PBE run on Al2LaGe2 (space group P-3m1, #164) (remark: without LO-TO splitting) finished: ω_max(Γ) = 277 cm-1